Calculated properties

formula; system; functional; result
gaseous TiH(NHMe)3⁺; doublet, rearranged, cation of: hydridotris(methylamido)titanium; ωB97X-D3(BJ); "Hirshfeld charge of the titanium atom 0.64 e; Ti Hirshfeld spin population 0.98"
gaseous TiHCl2; name: dichlorohydridotitanium; ωB97X-D3(BJ); "Hirshfeld charge of the titanium atom 0.51 e; Hirshfeld charge of the hydrogen atom -0.15 e; Hirshfeld charge per Cl atom -0.18 e; Ti Hirshfeld spin population 1.01; H Hirshfeld spin population -0.02; Hirshfeld spin population on each Cl atom 0.00"